Calculated properties

Calculations on La₂O₂Te (I4/mmm) with PBEsol yield a mean high-frequency relative permittivity of 7.068, a long-wavelength index of refraction (isotropic average) of 2.659 and an optical birefringence (extraordinary minus ordinary) of -0.244. With BLYP+D3, we obtain for ordered Cs₀.₅Rb₀.₅MgBr₁.₅I₁.₅ (P6̄m2) a V/N of 38 Å3/atom. With PBE, we obtain for ordered Li₂Zr₀.₅Ti₀.₅SiO₅ (P4mm) a computed E_gap of 3.3 eV. Calculations on a neutral Sr vacancy in Sr2ZrSnO6 (I4/m) (30-atom cell) with PBE yield a mean radial displacement of the defect's first coordination shell (positive outward) of 0.133 Å and a maximum displacement of a host atom from its unrelaxed position of 0.269 Å. Calculations on the (112̄0) surface of TiRh intermetallic (R3̄m) (10.2 Å slab) with vdW-DF-cx (remark: doubtful: it includes the strain energy of another functional's geometry) yield a surface energy γ of 2.2 J m⁻². Calculations on the (010) surface of ordered Cd₀.₅Zn₀.₅Te (Cm) (4.4 Å slab) with PBE (remark: doubtful: it includes the strain energy of another functional's geometry) yield a surface energy γ of 0.2 J m⁻². Calculations on hafnium chromium nitride (Hf₂CrN₃) (Fmmm) with PBE yield a density of 11.32 g/cm³, a mean nearest-neighbor separation of 2.135 Å and a mean separation ⟨d⟩ between chromium and its 6 closest neighbors of 2.218 Å. With PBE, we obtain for ordered K₀.₅Na₀.₅NbO₃ (R3) (remark: doubtful) a hole conductivity effective mass (directional harmonic mean) of 1.698 m0. Calculations on a Sb atom occupying a S lattice site (Sb_S) (site 4 of 4) in zirconium tin sulfide (ZrSnS₄) (P3m1) (sublattice concentration 1/16) with PBE+D3(BJ) (remark: doubtful: the moment doesn't fit the electron count, so bands are partly filled on this k-mesh) yield a M_tot per cell of 0.724 μB and a maximum local spin moment of 0.137 μB. With PBE, we obtain for a 2D sheet of SnSb₂Te₄ (R3̄m) (2-layer) an E_vac − E_CBM of 4.3 eV. With optB88-vdW, we obtain for a 2D sheet of ordered Hf₀.₅Zr₀.₅NCl (R3m) (2-layer) (remark: doubtful) a valence band maximum below the vacuum level of 6.9 eV. Calculations on the (112̄0) surface of α-Ti (P6₃/mmc) (8.8 Å slab) with PBE (remark: doubtful) yield a density of electronic states g(E) within roughly 0.2 eV on either side of the Fermi level of 1.105 states/eV per atom.